First-principles data

With r²SCAN+rVV10, we obtain for an MFM capacitor at V = 0 (film: Pca21 Hf0.5Zr0.5O2 (001), both electrodes: NbN (111) with N termination) (8 cation planes thick, ordered alloy, rock-salt NbN strained to fit the film, abrupt single-domain model, polarization counted from cubic fluorite, at the interface that the polarization points toward) (remark: not checked against measurements; an electrode reconstructed; the film reconstructed here) an areal density of contacts from the film's Hf to the electrode's Nb of 12.6 per nm², a shortest length of contacts from the film's Hf to the electrode's Nb of 3.28 Å and a mean length of contacts from the film's Hf to the electrode's Nb of 3.60 Å. Calculations on the aqueous cleavage of the Hf-O bond of Hf(OH)3-OHf(OH)3 (a cluster model of HfO2) by two HF (3 further explicit waters, etchant at 1 mol/L, its parts already together, a path on which the metal first binds the new group) with r²SCAN-D4/SMD//B3LYP-D4 (remark: this method missed its lab check; the change with temperature is unreliable; the metal has fewer neighbors than in many solids, so may react far more easily than its film; the metal may hold too few waters; ωB97M-V's barriers on metals are below measured ones; forms with a further bridge, which can be much lower, were left out) yield a log10 of the Eyring rate per bond in s⁻¹ (80 °C, 1 mol/L of preassociated etchant) of 4.9. Calculations on an O atom (bonded to 3 In and 1 Zn at 1.97 to 2.28 Å) in amorphous mixed oxide of indium, gallium and zinc in the atomic proportions 5:1:3 (pristine, quenched model 4) with LAK on r²SCAN geometries (remark: such values missed their lab check; a learned potential made the glass) yield a quadrupole coupling C_Q of ¹⁷O of 2.30 MHz. With r²SCAN on r²SCAN+rVV10 geometries, we obtain for reacted H2O2 (split into 2 × OH (on Ti)) on pristine TiN(100) (surface coverage 0.86 nm⁻²) (remark: other products may be lower) a work function with the adsorbate of 3.29 eV. Calculations on the reactant complex of the gas-phase oxidative addition Rh(acac)(CO) + HI → RhH(acac)I(CO) (singlet; acac: acetylacetonate) with r²SCAN-D4//ωB97X-D3(BJ) (remark: not checked against measurements) yield an enthalpy at 298 K relative to the separated reactants of -96.3 kJ/mol. Calculations on HF on hydroxylated monoclinic HfO2(001) with 7.6 bridging OH per nm² (non-dissociative adsorption, θ = 0.95 nm⁻²) with r²SCAN+rVV10 (remark: at best metastable, as a reacted form is lower in r2SCAN+rVV10) yield a deformation energy of the surface of 0.47 eV, a deformation energy of the adsorbate of 0.19 eV, an interaction energy of the deformed adsorbate and surface of -1.45 eV, a nonlocal dispersion term of the adsorption energy of -0.12 eV, a zero-point energy change on adsorption of 0.07 eV and a highest harmonic wavenumber of the adsorbate of 2404 cm-1. With r²SCAN, we obtain for an O vacancy next to 2 substitutional N on 2 neighboring O sites, near the interface of amorphous SiO2 on amorphous InGaZnO4 (1.3 Å from interface 1 on the amorphous InGaZnO4 side) (remark: one site in one model; the glass itself may hold the carrier; includes a wider rearrangement of the stack; an unsure charge correction; the same calculation in HSE06 missed its lab check) a transition level above valence band of amorphous InGaZnO4 (+2/0) of 0.86 eV. With ωB97X-D3(BJ), we obtain for the pre-reactive complex for gas-phase ligand exchange between BBr3 and AlCl3 to form BBr2Cl and AlBrCl2 (total electron spin 0) a Al-Br distance (bond that the reaction forms) of 2.61 Å and a Al-Br Mayer bond order (bond that the reaction forms) of 0.43. With scalar-relativistic PBE0, we obtain for an isolated neutral Fe–Pt atom pair (vs. E_cm, classical scattering on the repulsive part of V(r), lowest state found) (remark: not checked against measurements) a momentum-transfer cross section (at 100 eV) of 4.15 Å², a momentum-transfer cross section (at 300 eV) of 2.71 Å², a momentum-transfer cross section (at 1000 eV) of 1.58 Å² and a momentum-transfer cross section (at 3000 eV) of 0.884 Å². With transition-state theory on rev-vdW-DF2//r²SCAN+rVV10, we obtain for the reaction N-H* + MoO2Cl2 → N-MoO2Cl* + HCl at a full inhibitor layer of acetic acid (bound by AcOH + NH2* → C2H3O2* + NH3; 4.3 per nm²), less one molecule per cell, on a-Si3N4 slab terminated by NH2 (4.3 nm⁻²) and NH (4.3 nm⁻²) (1.16 nm² surface unit cell, gas-phase pressure of 10 Pa) (remark: not checked against measurements; its edge-sharing tetrahedra may be unusually reactive; one patch of a glass that a learned potential made; the slab has a lower form; with estimated vibrations) a log10 of the net rate per site in s⁻¹, ignoring competing reactions (250 °C) of -1.0, a log10 of the net rate per site in s⁻¹, ignoring competing reactions (400 °C) of -0.9 and a log10 of the net rate per site in s⁻¹, ignoring competing reactions (550 °C) of -0.8. With r²SCAN, we obtain for an In atom (bonded to 5 O at 2.10 to 2.32 Å) in amorphous mixed oxide of indium, gallium and zinc in the atomic proportions 10:1:1 (pristine, quenched model 4) (remark: such values missed their lab check, which had only other elements; a learned potential made the glass) a quadrupole coupling C_Q of ¹¹⁵In of -115 MHz and a field-gradient asymmetry η of 0.11. With r²SCAN, we obtain for near-interfacial V_O defect with one F atom added, a-HfO2 on a-InGa3Zn2O8 (2.0 Å from interface 1 on the amorphous HfO2 side) (remark: one site in one model; includes a wider rearrangement of the stack; a lower structure may be missing; not checked against measurements) a binding energy (positive if bound) relative to a free F atom (Fermi level at the VBM of amorphous InGa3Zn2O8) of 2.51 eV, a binding energy (positive if bound) relative to a free F atom (Fermi level at mid-gap of amorphous InGa3Zn2O8) of 3.36 eV and a binding energy (positive if bound) relative to a free F atom (Fermi level at the CBM of amorphous InGa3Zn2O8) of 4.22 eV. Calculations on interstitial Si in IrSi [Pnma] with GGA-PBEsol (remark: the same calculation in r2SCAN missed its lab check on diffusion in compounds; the perfect crystal would probably distort at 0 K; the crystal distorts easily, so it may depend on the cell; may not be converged with the cell's size) yield an activation energy of diffusion, formation plus migration (along b, stoichiometric crystal at 300 °C) of 3.44 eV and an activation energy of diffusion, formation plus migration (along c, stoichiometric crystal at 300 °C) of 3.44 eV. With ωB97M-V//ωB97X-D3(BJ), we obtain for the breakup of free WF(OH)⁺ into the OH⁺ fragment ion and its neutral partner WF (remark: not checked against measurements) a dissociation energy at 0 K of 10.70 eV. With ωB97X-D3(BJ), we obtain for gaseous CoClBr⁺ (quintet, cation of: bromochlorocobalt) a Co-Cl distance of 2.035 Å, a Co-Br distance of 2.207 Å and a Br-Co-Cl angle of 180 degrees. With r²SCAN, we obtain for a Si vacancy near the interface of pseudomorphic Si0.5Ge0.5 on Si(001) (4.9 Å into the Si0.5Ge0.5 from interface 1, at a site bonded to 2 Ge + 2 Si, Fermi level at the VBM of Si0.5Ge0.5, against Si) (remark: one site in one model; not checked against measurements) a formation energy (charge 0) of 2.90 eV, a formation energy (charge -1) of 3.04 eV and a formation energy (charge -2) of 3.43 eV. Calculations on the reaction CH2CHCCH* → CHCHCCH* + H* on Ni/Si-terminated NiSi(010) (axes b < a < c) with r²SCAN+rVV10//rev-vdW-DF2 (remark: not checked against measurements) yield a reaction energy (each species adsorbed separately) of -0.01 eV. With HSE06 (partly with r²SCAN force constants) + T-matrix and Boltzmann transport, we obtain for O substituting for C in zinc-blende CSi (net charge +2 per defect, number density 1 x 10^20/cm^3, scattering by free charge carriers excluded) (remark: the same calculation in r2SCAN missed its lab check on dopants that give free carriers; the defect's scattering is probably a little low; may not be converged in the phonon mesh) a lattice thermal conductivity at 200 K of 457 W/(m K), a lattice thermal conductivity at 400 K of 232 W/(m K) and a lattice thermal conductivity at 600 K of 160 W/(m K). With harmonic transition-state theory on r²SCAN+rVV10//rev-vdW-DF2, we obtain for the dissociation of adsorbed Rh(C2H5)F3 into adsorbed Rh(C2H5)F2 and F on the Al/Rh-terminated RhAl(110) surface (remark: the same calculation in rev-vdW-DF2 missed its lab check on barriers) a log10 of the forward rate constant in s⁻¹ (200 °C) of 9.4, a log10 of the forward rate constant in s⁻¹ (300 °C) of 10.2, a log10 of the forward rate constant in s⁻¹ (400 °C) of 10.8 and a log10 of the backward rate constant in s⁻¹ (300 °C, per site at unit coverages) of 7.9. With r²SCAN+rVV10 on rescaled r²SCAN geometries, we obtain for F in an interstitial position in AlRu [Pm-3m] (HF/H2 atmosphere at 1 bar per gas, in the absence of compound formation) (remark: not checked against measurements) a log10 of the solubility in F atoms per host atom (100 °C) of -52.9, a log10 of the solubility in F atoms per host atom (400 °C) of -31.0 and a log10 of the solubility in F atoms per host atom (800 °C) of -20.8. Calculations on the gas-phase reaction TaCl5(NH3) → TaCl5 + NH3 with PBE0-D3(BJ) yield a Ta-N distance to the leaving ligand in the reactant of 2.319 Å, a total Wiberg-Mayer bond order to the leaving ligand of 0.38, a relaxed force constant of the bond that breaks of 119 N/m, a Bader charge on the leaving ligand in the reactant of 0.12 e and an electronic dissociation energy to unrelaxed fragments of 158 kJ/mol. Calculations on an isolated neutral Zr–Te atom pair (head-on impact, CM-frame energies, lowest electronic state obtained) with scalar-relativistic r²SCAN (remark: not checked against measurements) yield a distance of closest approach (at 300 eV) of 0.957 Å, a distance of closest approach (at 1000 eV) of 0.704 Å and a distance of closest approach (at 3000 eV) of 0.4995 Å. Calculations on the gas-phase reaction TiMe(OMe)3 → Ti(OMe)3 + Me with ωB97M(2)//PBE0-D3(BJ) yield a bond dissociation enthalpy at 298 K of 241.9 kJ/mol. Calculations on an isolated pair of neutral Os and Bi atoms (lowest electronic state found, head-on collision, by centre-of-mass energy) with scalar-relativistic Hartree-Fock (remark: not checked against measurements; lacks spin-orbit coupling, which matters here) yield a distance of closest approach (at 1 eV) of 2.341 Å, a distance of closest approach (at 3 eV) of 2.138 Å, a distance of closest approach (at 10 eV) of 1.883 Å, a distance of closest approach (at 30 eV) of 1.628 Å and a distance of closest approach (at 100 eV) of 1.323 Å. With a collision-limit estimate on r²SCAN-D4//PBE0-D3(BJ) with Lindemann falloff, we obtain for the gas-phase reaction Ni(Me-amd)2 → Ni(CH3NCNCH3)(Me-amd) + CH3 (Me-amd: N,N'-dimethylacetamidinate) (remark: not checked against measurements) a log10 of an upper bound on the rate constant in s⁻¹ (300 °C, in 100 Pa of N2) of -7.1. Calculations on an N atom (bonded to 2 C and Hf) of intact adsorbed HfCp(NMe2)3 on dried amorphous SiO2, with strained, exposed Si and 1.4 free OH per nm² (coverage 0.69 per nm²) with r²SCAN ΔSCF on r²SCAN+rVV10 geometries (remark: its lab check passed, but had no case like this; one small patch, and a learned potential made the glass; the surface is metastable, as it has a lower form; partly dissociated, with a bond stretched by over 18%) yield a core-level N 1s binding energy (from the vacuum level of the adsorbate-free surface, calibrated to one measured line) of 404.30 eV. Calculations on cation–anion codoped Pca2₁ HfO2 (Sc on 3.12% of cation sites, H on 1.56% of anion sites) (at zero stress, single quasirandom Hf31ScO63H supercell without domain walls, tensor axes: 1 long axis, 3 along P (P = 0 in fluorite)) with DFT-LDA (remark: not checked against measurements) yield a piezoelectric constant e33 of -1.40 C/m², a piezoelectric constant e31 of -1.22 C/m², a piezoelectric constant e32 of -1.33 C/m², a piezoelectric constant e15 of -0.16 C/m² and a piezoelectric constant e24 of 0.67 C/m². Calculations on the reaction [CH3O3S]* + Mo(CO)6 → [CH3O3S]Mo(CO)5* + CO at a full inhibitor layer of methanesulfonic acid (bound by MeSO3H → CH3SO3* + ½ H2; 5.9 per nm²), less one molecule per cell, on Mo(110) (clean surface) (lateral cell area: 1.54 nm²) with r²SCAN+rVV10 (remark: the reference layer relaxed to a lower form) yield a Bader charge of the reacting O atom at the transition state of -1.39 e, a Bader charge of the reacting Mo atom at the transition state of 1.41 e and a Bader charge of the reacting C atom at the transition state of 1.15 e. With r²SCAN+rVV10, we obtain for t-phase ZrO2 (space group P42/nmc) with 6.25 cation% Ge (film constrained in plane to the (001) net of the polar phase, biaxially strained by -1%, own lowest-energy orientation, alloy modeled by one Zr30Ge2O64 SQS) (remark: not checked against measurements) a mean optical permittivity of 5.02. With r²SCAN, we obtain for (111) cleavage through a layer of substitutional Si on Al sites in Al [Fm-3m] (Si coverage 3.63 atoms nm⁻² or 1 per 4 primitive 1×1 cells, no net cell charge, cleavage through a 2.30 Å interlayer gap) (remark: not checked against measurements) a relaxed work of separation (both faces together) of 1.792 J/m². With r²SCAN+rVV10//rev-vdW-DF2, we obtain for the reaction Pt(Cp)* → Pt* + (Cp)* on Si-terminated PtSi(011) (axes b < a < c) (remark: the same calculation in rev-vdW-DF2 missed its lab check; the saddle has no imaginary mode on a rigid slab) an activation barrier from the adsorbed reactant of 0.86 eV. With transition-state theory on RPBE with r²SCAN+rVV10's prefactor, we obtain for Co_1 on clean TiC(100) (remark: the same calculation in r2SCAN+rVV10 missed its lab check on barriers) a rate per path of hopping in the easiest direction (25 °C) of 5.3e+08 s⁻¹, a rate per path of hopping in the easiest direction (100 °C) of 3.3e+09 s⁻¹, a rate per path of hopping in the easiest direction (250 °C) of 2.6e+10 s⁻¹ and a rate per path of hopping in the easiest direction (400 °C) of 8.2e+10 s⁻¹.